Task: estimate the AM05 result for In3Al2N5 (I-4m2, No. 119).
Answer: directionally averaged hole effective mass (harmonic mean) 0.242 m₀

Task: estimate the GGA-PBE result for CdZn5O6 (P3m1, No. 156) (-0.5% equibiaxial strain in (0001)) (remark: doubtful: the gap is so narrow that the bands may be inverted).
Answer: directionally averaged hole effective mass (harmonic mean) 0.295 m₀

Q: What does GLLB-SC give for Ga2B3N3As2 (Cm)?
A: The directionally averaged hole effective mass (harmonic mean) is 0.280 m₀.

Task: estimate the LDA result for BiMnS3 (C2/m, No. 12) (+2.25% biaxial strain in (010), no Poisson relaxation) (remark: doubtful).
Answer: directionally averaged hole effective mass (harmonic mean) 0.940 m₀

Task: estimate the PBEsol+U result for GeHf3O8 (P2/m).
Answer: directionally averaged hole effective mass (harmonic mean) 1.850 m₀

Q: What does BLYP give for Al4SbAs3 (P-43m)?
A: The directionally averaged hole effective mass (harmonic mean) is 0.170 m₀.

Q: What does GGA-PBE give for m-ZrO2 (strained +1.2% in shear between [010] and [001]) (remark: doubtful: the differences between the cells may be largely numerical noise or rounding)?
A: The directionally averaged hole effective mass (harmonic mean) is 2.507 m₀.

Task: estimate the PBE+D3(BJ) result for CaCl2 (R-3m, No. 166) (remark: doubtful).
Answer: directionally averaged hole effective mass (harmonic mean) 1.162 m₀